DFT results

Within optB88-vdW//rev-vdW-DF2, the reaction Al(CH3)3F* → Al(CH3)3* + F* on Al-terminated Al3Ti(110) (remark: this method puts whole depositions too far uphill) is found to have a ΔrE for separately adsorbed species of 0.23 eV.
Within HSE06 ΔSCF on r2SCAN+rVV10 geometries, a C atom (bonded to 3 H and In; C-In 2.18 Å) of intact adsorbed InMe3 on bare monoclinic-phase HfO2 (-111) substrate (at a coverage of 0.76/nm²) (remark: its lab check passed, but had no case like this) is found to have a C 1s BE (vs. E_vac of the adsorbate-free surface, one-point calibration to experiment) of 288.77 eV.
Co(acac)3 adsorbed on α-cristobalite SiO2(101) with 4.9 single silanols per nm² (associative (non-dissociative) adsorption at 0.61 nm⁻²) was studied in r2SCAN+rVV10, where its E_def,surf equals 0.38 eV, its adsorbate preparation energy equals 0.13 eV, its adsorbate-slab interaction energy, excluding deformation energies equals -1.93 eV and its adsorption energy contribution from nonlocal vdW correlation equals -0.64 eV.
Within r2SCAN + a Boltzmann size-effect model, cubic InPtLi2 [No. 216] (single-crystalline, (110) top surface, I ∥ [1-10], specularity parameter p = 0 at all surfaces) (remark: not checked against measurements; its bulk resistivity comes from a calculation that missed its lab check) is found to have a 295 K resistivity of a square nanowire, 5 nm × 5 nm cross-section of 27.2 micro-ohm cm, a 295 K resistivity of a square nanowire, 10 nm × 10 nm cross-section of 17.8 micro-ohm cm and a 295 K resistivity of a square nanowire, 20 nm × 20 nm cross-section of 13.1 micro-ohm cm.